Task: estimate the HISS result for Hg on Al's site in wurtzite AlN in P63mc (net spin 2 μB at charge +1 and 1 μB at charge 0) (remark: such values missed their lab check).
Answer: Franck–Condon shift d_FC in charge state +1, from the geometry of charge state 0 0.61 eV, Huang–Rhys factor for lattice relaxation after the charge-state change 0 → +1, evaluated in charge state +1 21, 1D effective phonon energy ħΩ, charge +1, +1/0 CCD 22 meV, Franck–Condon shift d_FC in charge state 0, from the geometry of charge state +1 0.73 eV, Huang–Rhys factor for lattice relaxation after the charge-state change +1 → 0, evaluated in charge state 0 22 and 1D effective phonon energy ħΩ, charge 0, +1/0 CCD 26 meV

Q: What does HISS give for the vacancy–B complex (VO–BSi) in alpha-quartz silica in P3221 (net magnetization 0 μB (q = +1), 1 μB (q = 0), metastable geometry for q = 0) (remark: from an extrapolated curve; such values missed their lab check)?
A: The Franck–Condon shift d_FC in charge state 0, from the geometry of charge state +1 is 3.93 eV.

Q: What does HISS give for a C-vacancy complex (VGe–CGe) in Ge (germanium) (spin state with total moment 1 μB for defect charge -1 and 2 μB for defect charge -2) (remark: the spin is unsure; such values missed their lab check)?
A: The Franck–Condon shift d_FC in charge state -1, from the geometry of charge state -2 is 0.11 eV, the Huang–Rhys factor for lattice relaxation after the charge-state change -2 → -1, evaluated in charge state -1 is 10, the 1D effective phonon energy ħΩ, charge -1, -1/-2 CCD is 10 meV, the Franck–Condon shift d_FC in charge state -2, from the geometry of charge state -1 is 0.13 eV, the Huang–Rhys factor for lattice relaxation after the charge-state change -1 → -2, evaluated in charge state -2 is 12 and the 1D effective phonon energy ħΩ, charge -2, -1/-2 CCD is 11 meV.

Q: What does HISS give for an oxygen–indium divacancy (VO–VIn) in InGaZnO4 (IGZO) in P2/m (In and O sites in an ordered cation arrangement, the In site with 6 O neighbours (mean distance 2.19 Å), the O site with 3 In + 1 Zn (mean distance 2.12 Å), net moment of 1 μB in charge state +2 and 2 μB in charge state +1, taking the metastable configuration of charge state +1) (remark: one charge is never the lowest (negative U); such values missed their lab check)?
A: The Franck–Condon shift d_FC in charge state +2, from the geometry of charge state +1 is 1.23 eV, the Huang–Rhys factor for lattice relaxation after the charge-state change +1 → +2, evaluated in charge state +2 is 56, the 1D effective phonon energy ħΩ, charge +2, +2/+1 CCD is 19 meV, the 1D effective phonon energy ħΩ, charge +1, +2/+1 CCD is 17 meV and the emission bandwidth at 0 K for hole capture by a center of charge +1 is 0.46 eV.

Task: estimate the DD-r²SCAN result for a Ti-on-Hf substitution (TiHf) in ferroelectric orthorhombic hafnium oxide (spin state with total moment 1 μB for defect charge +1 and 0 μB for defect charge 0) (remark: the same atoms are lower as another defect; from an extrapolated curve; such values missed their lab check).
Answer: Franck–Condon shift d_FC in charge state +1, from the geometry of charge state 0 1.23 eV and Huang–Rhys factor for lattice relaxation after the charge-state change 0 → +1, evaluated in charge state +1 37

Task: estimate the HSE06 result for a substitutional Ru impurity (RuC) in C (carbon) in Fd-3m (spin state with total moment 1 μB for defect charge +1 and 0 μB for defect charge 0) (remark: such values missed their lab check).
Answer: Franck–Condon shift d_FC in charge state +1, from the geometry of charge state 0 0.05 eV, Huang–Rhys factor for lattice relaxation after the charge-state change 0 → +1, evaluated in charge state +1 0.57, 1D effective phonon energy ħΩ, charge +1, +1/0 CCD 93 meV, Franck–Condon shift d_FC in charge state 0, from the geometry of charge state +1 0.06 eV, Huang–Rhys factor for lattice relaxation after the charge-state change +1 → 0, evaluated in charge state 0 0.61 and 1D effective phonon energy ħΩ, charge 0, +1/0 CCD 101 meV

Q: What does HISS give for a Mn-on-Si substitution (MnSi) in 4H-silicon carbide (Si_h site, net magnetic moment 4 μB when the charge is -1 and 5 μB when it is -2) (remark: such values missed their lab check)?
A: The Franck–Condon shift d_FC in charge state -1, from the geometry of charge state -2 is 0.35 eV, the Huang–Rhys factor for lattice relaxation after the charge-state change -2 → -1, evaluated in charge state -1 is 4.3, the 1D effective phonon energy ħΩ, charge -1, -1/-2 CCD is 73 meV, the Franck–Condon shift d_FC in charge state -2, from the geometry of charge state -1 is 0.38 eV, the Huang–Rhys factor for lattice relaxation after the charge-state change -1 → -2, evaluated in charge state -2 is 4.5 and the 1D effective phonon energy ħΩ, charge -2, -1/-2 CCD is 77 meV.

Q: What does HSE06 give for the Cu–C complex (Cu_{i}–C_{Si}) in Si (silicon) (spin state with total moment 0 μB for defect charge +1 and 1 μB for defect charge 0) (remark: one charge is never the lowest (negative U); the pair isn't bound at some charges; such values missed their lab check)?
A: The Franck–Condon shift d_FC in charge state +1, from the geometry of charge state 0 is 0.03 eV, the Huang–Rhys factor for lattice relaxation after the charge-state change 0 → +1, evaluated in charge state +1 is 0.81, the 1D effective phonon energy ħΩ, charge +1, +1/0 CCD is 34 meV, the Franck–Condon shift d_FC in charge state 0, from the geometry of charge state +1 is 0.02 eV, the Huang–Rhys factor for lattice relaxation after the charge-state change +1 → 0, evaluated in charge state 0 is 0.74 and the 1D effective phonon energy ħΩ, charge 0, +1/0 CCD is 31 meV.

Q: What does r2SCAN give for a P-on-N substitution (PN) in beta-silicon nitride (N site with 3 Si ligands, mean bond length 1.74 Å, net spin moment 1 μB when the charge is +1 and 0 μB when it is 0, metastable geometry at charge +1) (remark: one charge is never the lowest (negative U); from an extrapolated curve; such values missed their lab check)?
A: The Franck–Condon shift d_FC in charge state +1, from the geometry of charge state 0 is 0.85 eV.

Q: What does DD-r²SCAN give for Ga on N's site in wurtzite GaN in P63mc (net spin 1 μB at charge -1 and 0 μB at charge -2) (remark: such values missed their lab check)?
A: The Franck–Condon shift d_FC in charge state -1, from the geometry of charge state -2 is 0.53 eV, the Huang–Rhys factor for lattice relaxation after the charge-state change -2 → -1, evaluated in charge state -1 is 14, the 1D effective phonon energy ħΩ, charge -1, -1/-2 CCD is 32 meV, the Franck–Condon shift d_FC in charge state -2, from the geometry of charge state -1 is 0.54 eV, the Huang–Rhys factor for lattice relaxation after the charge-state change -1 → -2, evaluated in charge state -2 is 14 and the 1D effective phonon energy ħΩ, charge -2, -1/-2 CCD is 32 meV.

Task: estimate the r²SCAN+rVV10 with HSE06 band edges result for Ti on Ge's site in alpha-GeSe in Pnma (remark: unreliable, as a larger cell changes the relaxation energy greatly; this method missed its lab check on levels).
Answer: structural relaxation energy after a defect of charge +1 captures an electron 0.15 eV and mean phonon energy ħω for electron capture at q = +1 19 meV

Task: estimate the HISS result for a Cu-on-In substitution (CuIn) in bixbyite indium oxide in Ia-3 (In site with 6 O ligands, mean bond length 2.18 Å, net spin moment 2 μB when the charge is 0 and 1 μB when it is -1, metastable geometry at charge -1) (remark: such values missed their lab check).
Answer: Franck–Condon shift d_FC in charge state 0, from the geometry of charge state -1 1.04 eV, Huang–Rhys factor for lattice relaxation after the charge-state change -1 → 0, evaluated in charge state 0 25, 1D effective phonon energy ħΩ, charge 0, 0/-1 CCD 37 meV, Franck–Condon shift d_FC in charge state -1, from the geometry of charge state 0 1.10 eV, Huang–Rhys factor for lattice relaxation after the charge-state change 0 → -1, evaluated in charge state -1 31 and 1D effective phonon energy ħΩ, charge -1, 0/-1 CCD 32 meV

Q: What does HSE06 give for a Co interstitial (Co_{i}) in AlAs4In3 in P-43m (ordered phase of the alloy) (remark: a lower state may be missing; a charge may not be stable; unreliable, as a larger cell changes the relaxation energy greatly; this method missed its lab check on levels)?
A: The structural relaxation energy after a defect of charge +2 captures an electron is 0.15 eV and the mean phonon energy ħω for electron capture at q = +2 is 24 meV.

Q: What does DD-r²SCAN give for an Au-on-In substitution (AuIn) in InP (indium phosphide) (spin state with total moment 2 μB for defect charge 0 and 1 μB for defect charge -1) (remark: the spin is unsure; such values missed their lab check)?
A: The Franck–Condon shift d_FC in charge state 0, from the geometry of charge state -1 is 0.13 eV, the Huang–Rhys factor for lattice relaxation after the charge-state change -1 → 0, evaluated in charge state 0 is 11, the 1D effective phonon energy ħΩ, charge 0, 0/-1 CCD is 10 meV, the Franck–Condon shift d_FC in charge state -1, from the geometry of charge state 0 is 0.14 eV, the Huang–Rhys factor for lattice relaxation after the charge-state change 0 → -1, evaluated in charge state -1 is 11 and the 1D effective phonon energy ħΩ, charge -1, 0/-1 CCD is 10 meV.

Task: estimate the HSE06 result for a Sb-on-Mo substitution (SbMo) in 2H-molybdenum ditelluride in P63/mmc (remark: unreliable, as a larger cell changes the relaxation energy greatly; this method missed its lab check on levels).
Answer: structural relaxation energy after a defect of charge 0 captures an electron 0.06 eV

Task: estimate the HSE06 result for a Br-on-O substitution (BrO) in α-alumina in R-3c (spin state with total moment 0 μB for defect charge +5 and 1 μB for defect charge +4) (remark: it has rearranged away from the named sites; one charge is never the lowest (negative U); an unsure charge correction; such values missed their lab check).
Answer: Franck–Condon shift d_FC in charge state +5, from the geometry of charge state +4 2.16 eV, Huang–Rhys factor for lattice relaxation after the charge-state change +4 → +5, evaluated in charge state +5 41, 1D effective phonon energy ħΩ, charge +5, +5/+4 CCD 47 meV, Franck–Condon shift d_FC in charge state +4, from the geometry of charge state +5 2.22 eV, Huang–Rhys factor for lattice relaxation after the charge-state change +5 → +4, evaluated in charge state +4 56 and 1D effective phonon energy ħΩ, charge +4, +5/+4 CCD 35 meV